Crystal	Space group	Case	Functional	Result
InGaPSb	#8	-2.4% [001] uniaxial strain	PBEsol	distance from antimony to the furthest atom in its first coordination sphere 2.860 Å; mean transverse normal strain 0.834 %
antimony sulfoiodide	#62	-	PBE+D3(BJ)	distance from antimony to the furthest atom in its first coordination sphere 2.686 Å
Sb4Se3Te3	#6	-3% [100] uniaxial strain	PBE+D3(BJ)	distance from antimony to the furthest atom in its first coordination sphere 3.575 Å; mean transverse normal strain 1.350 %
β-antimony trioxide	-	under biaxial strain of +1% in the (010) plane	PBEsol	distance from antimony to the furthest atom in its first coordination sphere 2.060 Å; out-of-plane strain normal to (010) -0.055 %
antimony sulfobromide	#62	under biaxial strain of -2% in the (010) plane	PBE+D3(BJ)	distance from antimony to the furthest atom in its first coordination sphere 2.944 Å; out-of-plane strain normal to (010) 1.046 %
Al4PAs2Sb	#25	-	PBEsol	distance from antimony to the furthest atom in its first coordination sphere 2.642 Å
Ga5As4Sb	#8	-1.5% [010] uniaxial strain	PBEsol	distance from antimony to the furthest atom in its first coordination sphere 2.622 Å; mean transverse normal strain 0.345 %
InGa2AlSb4	#25	under biaxial strain of -1.5% in the (100) plane	PBEsol	distance from antimony to the furthest atom in its first coordination sphere 2.778 Å; out-of-plane strain normal to (100) 1.036 %
AuAg8In2Sb	#38	under biaxial strain of -1.6% in the (001) plane	PBE	distance from antimony to the furthest atom in its first coordination sphere 3.341 Å; out-of-plane strain normal to (001) 2.053 %
BiSbTe3	Pmc21	-0.8% biaxial strain in the (001) plane	PBE+D3(BJ)	distance from antimony to the furthest atom in its first coordination sphere 3.228 Å; out-of-plane strain normal to (001) 0.992 %
Sb2STe2	#8	external pressure of 1.5 GPa	r2SCAN+D3(BJ)	distance from antimony to the furthest atom in its first coordination sphere 3.184 Å; dilatation ΔV/V -5.997 %
beta-Sb2Te3	C2/m	at 2 GPa	PBE+D3(BJ)	distance from antimony to the furthest atom in its first coordination sphere 3.218 Å; dilatation ΔV/V -5.119 %
Al4P2AsSb	#8	-3% [010] uniaxial strain	PBE	distance from antimony to the furthest atom in its first coordination sphere 2.656 Å; mean transverse normal strain 0.711 %
BiSbSeTe2	#12	under biaxial strain of -0.8% in the (100) plane	r2SCAN+D3(BJ)	distance from antimony to the furthest atom in its first coordination sphere 3.059 Å; out-of-plane strain normal to (100) 0.834 %
In3Al3AsSb5	#25	-	r²SCAN	distance from antimony to the furthest atom in its first coordination sphere 2.808 Å
GaAlPSb	#25	under biaxial strain of +2% in the (010) plane	PBEsol	distance from antimony to the furthest atom in its first coordination sphere 2.645 Å; out-of-plane strain normal to (010) -1.066 %